Calculated properties

| formula | symmetry | system | method | remark | result |
|---|---|---|---|---|---|
| La4N2O3 | C2/m | (010) surface, 7.3 Å film | r²SCAN+rVV10 | - | electron affinity (EA) 1.46 eV |
| Y2Au2Pb | - | (100) film, thickness ~8 Å, Cu replacing the outermost Au atoms | HSE06 | doubtful: this k-mesh is coarse for a metal | E_vac − EF 3.43 eV |
| trigonal Ge3Se2Te | P3m1 | S at the Se position (S_Se) (site 2 of 2), substituted fraction x = 1/8 | r²SCAN+rVV10 | - | a-axis lattice constant 3.991 Å; lattice parameter c 10.53 Å; mean distance between the dopant and its 3 nearest neighbours 2.517 Å; change in average atomic volume -0.794 % |
| cubic Li2PtAl (1 1 0) surface | F-43m | 8.5 Å thick | r²SCAN | - | E_vac − EF 3.92 eV |
| orthorhombic TiVO4 | Pmc21 | - | LDA | - | net spin moment 0.17 μB/atom |
| orthorhombic Sr5Ga2Bi | Fmmm | Si at the Ga position (Si_Ga), substituted fraction x = 1/8 | r²SCAN | - | density of states within about 0.4 eV of the Fermi energy 0.750 states/eV per atom |
| tetragonal rubidium copper trichloride (RbCuCl3) | I4/mcm | (1 0 0) slab, 14.1 Å thick | r²SCAN | - | E_vac − EF 6.54 eV |
| hexagonal ZrAgAl | P-6m2 | - | PBEsol | - | density of states within about 0.2 eV of the Fermi energy 0.711 states/eV per atom; average Fermi velocity 3.527 10⁵ m/s; VRH shear modulus G 61.10 GPa; isotropic Young's modulus in the Voigt–Reuss–Hill (VRH) scheme 156.4 GPa; C11 219.1 GPa; C12 79.42 GPa |
| monoclinic Co2Ge3O8 (1 0 0) surface | C2/m | 14.3 Å thick | PBEsol+DMFT | - | calculated E_gap 3.45 eV |
| orthorhombic RhGeTe (1 0 0) surface | Pbca | 9.5 Å thick | r²SCAN | - | ⟨dNN⟩ 2.464 Å; vertical distance between the film's topmost and bottommost nuclei 8.194 Å; shortest interatomic distance 2.328 Å |
| Ta3W3Mo | R3m | (11-20) surface, 9.0 Å film | EAM (force field) | - | surface energy 2.29 J/m² |
| tetragonal Nb4GaSb2 (1 0 1) surface | I4/mcm | 6.7 Å thick | r²SCAN | - | E_vac − EF 4.08 eV |
| rhombohedral BaCa2Zn2Ga2 | R-3m | - | PBEsol | - | frequency of the lowest Γ-point optical mode (negative values denote imaginary frequencies) 58.98 cm-1 |
| hexagonal La3NiSn | P63/mmc | Pb at the Sn position (Pb_Sn), substituted fraction x = 1/6 | r²SCAN+SOC | doubtful: it includes the strain energy of another functional's geometry | energy of substitution 0.11 eV |
| trigonal Ta3W4Mo2 | P-3m1 | neutral Ta-on-W antisite (Ta_W) (next to 3 Mo, 4 Ta and 1 W), 36-atom cell, μi = μi(pure element) | PBEsol | - | E_f 0.01 eV |
| tetragonal Mg5Zn (1 1 0) surface | P4/mmm | 8.9 Å thick | LDA | - | density of states within about 0.2 eV of the Fermi energy 0.396 states/eV per atom |